Calculated properties

According to HISS, substitutional magnesium (Mg_Ga) with additional hydrogen near the a-HfO₂/a-InGa₃Zn₂O₈ heterointerface (2.9 Å deep in a-InGa₃Zn₂O₈, measured from interface 1) (remark: one site in one model; shallow levels aren't counted) has an equilibrium trap charge state with E_F at E_v of a-InGa₃Zn₂O₈ of 2 e and a most stable charge state when E_F lies at the CBM of a-InGa₃Zn₂O₈ of 0.00 e.
According to TASK, O_i near the a-Al₂O₃/a-InGa₃Zn₂O₈ interface (6.4 Å into the amorphous InGa3Zn2O8 from interface 2, bonded to 1 O at charge +2, bonded to 1 Ga + 2 In + 1 Zn at charge -2) (remark: one site in one model; shallow levels aren't counted; the defect moves or rebonds away from this site) has an equilibrium trap charge state with E_F at E_v of a-InGa₃Zn₂O₈ of 2 e and a most stable charge state when E_F lies at the CBM of a-InGa₃Zn₂O₈ of -2 e.